Calculated properties

Within DFT (r2SCAN), Mg3HfCu8 (P3m1) is found to have a reflectance (450 nm) of 63 %, a reflectance (550 nm) of 69 %, a reflectance (633 nm) of 69 % and a reflectance (650 nm) of 70 %. Within DFT (r2SCAN), MgIn₄Sn (P6̄m2, hexagonal) is found to have a reflectance (450 nm) of 91 %, a reflectance (550 nm) of 91 %, a reflectance (633 nm) of 90 % and a reflectance (650 nm) of 90 %. Within DFT (r2SCAN), NiZnSn (P4/nmm, tetragonal) is found to have a reflectance (450 nm) of 47 %, a reflectance (550 nm) of 49 %, a reflectance (633 nm) of 49 % and a reflectance (650 nm) of 48 %. Within DFT (r2SCAN), Nb₁₂PtSn₃ (Pmmm, orthorhombic) is found to have a reflectance (450 nm) of 57 %, a reflectance (550 nm) of 61 %, a reflectance (633 nm) of 64 % and a reflectance (650 nm) of 64 %. BaScPt₂Zn (I4̄m2, tetragonal) was studied in DFT (r2SCAN), where its reflectance (450 nm) equals 40 %, its reflectance (550 nm) equals 39 %, its reflectance (633 nm) equals 53 % and its reflectance (650 nm) equals 54 %. UPuNiPt (F4̄3m, cubic) was studied in DFT (r2SCAN), where its reflectance (450 nm) equals 57 %, its reflectance (550 nm) equals 59 %, its reflectance (633 nm) equals 60 % and its reflectance (650 nm) equals 60 %. Sc₃GaCN (P3̄m1, trigonal) was studied in DFT (r2SCAN), where its reflectance (450 nm) equals 34 %, its reflectance (550 nm) equals 49 %, its reflectance (633 nm) equals 51 % and its reflectance (650 nm) equals 52 %. Within DFT (r2SCAN), Ba₂Pd₃Au (R3̄m, rhombohedral) is found to have a reflectance (450 nm) of 48 %, a reflectance (550 nm) of 46 %, a reflectance (633 nm) of 48 % and a reflectance (650 nm) of 48 %. PdPt (Pmmn, orthorhombic) was studied in DFT (r2SCAN), where its reflectance (450 nm) equals 67 %, its reflectance (550 nm) equals 73 %, its reflectance (633 nm) equals 76 % and its reflectance (650 nm) equals 76 %. Pt₂RhSi (C2/m, monoclinic) was studied in DFT (r2SCAN), where its reflectance (450 nm) equals 56 %, its reflectance (550 nm) equals 57 %, its reflectance (633 nm) equals 57 % and its reflectance (650 nm) equals 58 %. La₂In₅Sn (Pbam, orthorhombic) was studied in DFT (r2SCAN), where its reflectance (450 nm) equals 67 %, its reflectance (550 nm) equals 73 %, its reflectance (633 nm) equals 73 % and its reflectance (650 nm) equals 73 %. MgPd₁₄Sn (P4/mmm, tetragonal) was studied in DFT (r2SCAN), where its reflectance (450 nm) equals 61 %, its reflectance (550 nm) equals 64 %, its reflectance (633 nm) equals 68 % and its reflectance (650 nm) equals 69 %. Ti5Te (P-62m) was studied in DFT (r2SCAN), where its reflectance (450 nm) equals 57 %, its reflectance (550 nm) equals 56 %, its reflectance (633 nm) equals 62 % and its reflectance (650 nm) equals 62 %. Fe₂Ni₅Cu (I4/mmm, tetragonal) was studied in DFT (r2SCAN), where its reflectance (450 nm) equals 65 %, its reflectance (550 nm) equals 65 %, its reflectance (633 nm) equals 65 % and its reflectance (650 nm) equals 65 %. Within DFT (r2SCAN), SrMg₁₁Zn (C2/m, monoclinic) is found to have a reflectance (450 nm) of 83 %, a reflectance (550 nm) of 83 %, a reflectance (633 nm) of 83 % and a reflectance (650 nm) of 83 %. Within DFT (r2SCAN), Cu₂PdAlSe₄ (I4̄2m, tetragonal) is found to have a reflectance (450 nm) of 7 %, a reflectance (550 nm) of 10 %, a reflectance (633 nm) of 60 % and a reflectance (650 nm) of 62 %.